{"formula": "WGePbO6", "sg": "P2", "xc": "DFT-PBEsol", "shortest O nearest-neighbour distance [Å]": 1.693, "largest O–ligand distance in the first coordination shell [Å]": 1.833}
{"formula": "Cu3In2AlO6", "sg": "C2/m", "xc": "DFT-PBE", "shortest O nearest-neighbour distance [Å]": 1.831}
{"formula": "SiO2 (silicon(IV) oxide)", "sg": "C2/c", "xc": "DFT-PBE", "shortest O nearest-neighbour distance [Å]": 1.615, "largest O–ligand distance in the first coordination shell [Å]": 1.627}
{"formula": "β-cupric pyrophosphate", "xc": "DFT-PBEsol", "shortest O nearest-neighbour distance [Å]": 1.520, "largest O–ligand distance in the first coordination shell [Å]": 1.581}
{"formula": "MgSn5O6", "sg": "Cm", "xc": "r2SCAN+D3(BJ)", "shortest O nearest-neighbour distance [Å]": 1.988, "largest O–ligand distance in the first coordination shell [Å]": 2.241}
{"formula": "γ-H2CdO2", "case": "uniaxial ε_[100] = +2%, ε_⊥ = 0", "xc": "DFT-PBEsol", "remark": "doubtful", "shortest O nearest-neighbour distance [Å]": 0.987}
{"formula": "ordered In0.5Ga0.5AlO3", "sg": "Cm", "xc": "DFT-PBEsol", "shortest O nearest-neighbour distance [Å]": 1.766, "largest O–ligand distance in the first coordination shell [Å]": 2.197}
{"formula": "monoclinic lanthanum orthotantalate", "xc": "DFT-PBEsol", "shortest O nearest-neighbour distance [Å]": 1.925, "largest O–ligand distance in the first coordination shell [Å]": 2.038}
{"formula": "HfZrO4", "sg": "Pc", "xc": "DFT-r2SCAN", "shortest O nearest-neighbour distance [Å]": 2.024, "largest O–ligand distance in the first coordination shell [Å]": 2.271}
{"formula": "Te2P2O9", "sg": "Cc", "xc": "DFT-PBEsol", "shortest O nearest-neighbour distance [Å]": 1.551, "largest O–ligand distance in the first coordination shell [Å]": 1.919}
{"formula": "SnGe2O6", "sg": "C2", "xc": "DFT-PBEsol", "remark": "doubtful", "shortest O nearest-neighbour distance [Å]": 1.761}
{"formula": "NbOBrI", "case": "free-standing 2D crystal, biaxial strain ε_∥ = +3%", "xc": "DFT-PBE", "remark": "doubtful", "shortest O nearest-neighbour distance [Å]": 1.783, "largest O–ligand distance in the first coordination shell [Å]": 2.268}
{"formula": "FeCoO4", "case": "free-standing 2D crystal, biaxial strain ε_∥ = +1%", "xc": "DFT-PBEsol", "remark": "doubtful", "shortest O nearest-neighbour distance [Å]": 1.849}
{"formula": "ordered Hf1.5Zr1.5O", "sg": "C2", "xc": "DFT-PBEsol", "remark": "doubtful", "shortest O nearest-neighbour distance [Å]": 2.215}
{"formula": "CdSnO3", "sg": "C2/m", "xc": "DFT-PBEsol", "shortest O nearest-neighbour distance [Å]": 1.968, "largest O–ligand distance in the first coordination shell [Å]": 2.218}
{"formula": "monoclinic aluminum orthoniobate", "xc": "DFT-PBEsol", "shortest O nearest-neighbour distance [Å]": 1.795, "largest O–ligand distance in the first coordination shell [Å]": 2.182}
{"formula": "TiVO4", "sg": "P21/c", "xc": "DFT-PBE", "shortest O nearest-neighbour distance [Å]": 1.915, "largest O–ligand distance in the first coordination shell [Å]": 1.989}
{"formula": "ScLuTa2O8", "sg": "P2", "xc": "DFT-PBE", "shortest O nearest-neighbour distance [Å]": 1.904, "largest O–ligand distance in the first coordination shell [Å]": 2.299}
{"formula": "InP3O9", "sg": "Cc", "xc": "DFT-r2SCAN", "shortest O nearest-neighbour distance [Å]": 1.477, "largest O–ligand distance in the first coordination shell [Å]": 1.594}
{"formula": "VPO5", "sg": "C2/m", "xc": "DFT-PBEsol", "shortest O nearest-neighbour distance [Å]": 1.541, "largest O–ligand distance in the first coordination shell [Å]": 1.567}
{"formula": "InGa2AlO6", "sg": "Cm", "xc": "DFT-PBEsol", "shortest O nearest-neighbour distance [Å]": 1.827, "largest O–ligand distance in the first coordination shell [Å]": 2.149}
{"formula": "GaAlO3", "sg": "Cm", "xc": "DFT-PBEsol", "shortest O nearest-neighbour distance [Å]": 1.776, "largest O–ligand distance in the first coordination shell [Å]": 2.046}
{"formula": "ordered Hf0.25Ti0.75O2", "sg": "P2/m", "xc": "DFT (LDA)", "shortest O nearest-neighbour distance [Å]": 1.945, "largest O–ligand distance in the first coordination shell [Å]": 2.067}
{"formula": "LaYNb2O8", "sg": "C2", "xc": "DFT-PBEsol", "shortest O nearest-neighbour distance [Å]": 1.849, "largest O–ligand distance in the first coordination shell [Å]": 1.931}